Simulation summary

Cu₃AsSe₄ (No. 215), at 1.5 GPa by r²SCAN => volume 21.0 Å³ per atom
cesium lithium arsenide Cs₃Li₃As₂ (No. 166) by LDA => bulk modulus 18 GPa
Ge₃Si₅ (No. 121) by QSGW => computed smallest direct gap 1.182 eV
Ga₂GeSe (No. 122) by HSE06 => lowest optical phonon at the zone centre (negative if imaginary) 69.47 cm⁻¹
La₂CuAsS₅ (No. 46), lattice parameters set to La₂CuSbS₅ values by HSE06 (remark: without LO-TO splitting) => highest zone-center phonon frequency 396 cm⁻¹
A15 W by HSE06 => computed band gap 0.00 eV [experiment: band gap = 0 eV (β, a metal, no gap)]
Y₂S₂Se (No. 71) by GGA-PBEsol => elastic Debye temperature 284.5 K
KAlSeTe (No. 24), uniaxial strain ε = +1.2% along [010] by HSE06 => computed band gap 3.36 eV
titanium niobium germanide TiNbGe (No. 139) by OFR2 => density of states within about 0.2 eV of the Fermi level 0.541 states/eV per atom
Al₅Sb₃Se₃ (No. 25) by PET-MAD-S 1.6 (machine-learned potential) => lowest optical phonon at the zone centre (negative if imaginary) 42.08 cm⁻¹, mean lattice thermal conductivity at 300 K 9.498 W/(m K), mean lattice thermal conductivity at 300 K with a single isotope of each element 9.841 W/(m K)
aluminum telluride AlTe (No. 225), uniaxial strain ε = +0.75% along [001] by PET-OMAD-S (machine-learned potential) => lowest optical phonon at the zone centre (negative if imaginary) 143.6 cm⁻¹
In₃N₂P (No. 156), uniaxial strain ε = +1% along [112̄0] by HISS => computed band gap 0.00 eV
Ti-Cu-Al compound Ti₃CuAl₂ (No. 10) by r²SCAN => volume 15.4 Å³ per atom
CdZn₅STe₄Se (No. 8) by PET-OMAD-S (machine-learned potential) => volume 26.4 Å³ per atom
scandium gallium aluminum nitride ScGaAl₂N₄ (No. 156) by HSE06 => computed smallest direct gap 4.348 eV
CaBeAsH (P3m1) by MACE-MPA-0 (machine-learned potential) => bulk modulus 68 GPa